compound & symmetry & theory & remark & E_f [eV/atom] \\
\hline
Al2Ga & P-3m1 & PBE & - & 0.02 \\
Mn2W3C & R32 & PBE & - & 0.05 \\
BiSbSeTe2 & C2/m & LDA & doubtful: it includes the strain energy of another functional's geometry & -0.21 \\
Sr2OF2 & Cmmm & PBEsol & - & -3.24 \\
AlInAsSb & Pmm2 & PBEsol & - & -0.17 \\
PbSiAs2 & R3m & PBEsol & - & 0.27 \\
NiFeMn4B4 & C2/m & SevenNet-l3i5 (machine-learned potential) & - & -0.35 \\
Mo5W3N8 & P3m1 & PET-OMat-S (machine-learned potential) & - & -0.42 \\
MgSnO2 & P4mm & rev-vdW-DF2 & - & -1.97 \\
Rh3V & Pm-3m & PW91 & - & -0.38 \\
TaMoSi2 & R-3m & PBE & - & 0.11 \\
Zn5HgS6 & P3m1 & PBEsol & - & -0.71 \\
NbGaPb2O6 & P4/mmm & vdW-DF-cx & doubtful: it includes the strain energy of another functional's geometry & -2.03 \\
Ti4HCl & P2/m & revPBE & - & -0.24 \\
Fe11TiPr & Imm2 & PBE & - & -0.03 \\
Ti4ZrN5 & Immm & SCAN & doubtful: it includes the strain energy of another functional's geometry & -1.94 \\
PdMoGe & P4/nmm & PET-OMAD-S (machine-learned potential) & - & -0.17 \\
Ba4HfZrNb2O12 & P4/mmm & PBE & - & -3.05 \\
YSbTe4 & P-6m2 & SevenNet-0 (machine-learned potential) & doubtful: it includes the strain energy of another functional's geometry & -0.54 \\
SbBN2 & Amm2 & LDA & doubtful: it includes the strain energy of another functional's geometry & -0.43 \\
WCdSr2O6 & Imm2 & r2SCAN & - & -2.57 \\
Mg5STe4 & I4/mmm & PBE & - & -0.89 \\
TiP-type zirconium monophosphide & - & MACE-MPA-0 (machine-learned potential) & - & -1.38 \\
PbZnTe2 & P-6m2 & optB88-vdW & - & -0.23 \\
MnSbS3 & R-3 & r2SCAN+rVV10 & doubtful: it includes the strain energy of another functional's geometry & -0.54 \\
TaZnNa2O4 & P-6m2 & PBE & - & -1.79 \\
Al7SrKGe & P4mm & PBEsol & doubtful: it includes the strain energy of another functional's geometry & -0.12 \\
ZrHfSi3Ge & Cm & r2SCAN & - & -0.58 \\
Cu3CdNiSe4 & P-43m & PBE & doubtful & -0.17 \\
MnBN2 & P-6m2 & PBE & doubtful: it includes the strain energy of another functional's geometry & 0.06 \\
In2SeS & R3m & r2SCAN+D3(BJ) & doubtful: it includes the strain energy of another functional's geometry & -0.71 \\
TiAg4Se2S2 & P-421m & r2SCAN & doubtful: it includes the strain energy of another functional's geometry & -0.53 \\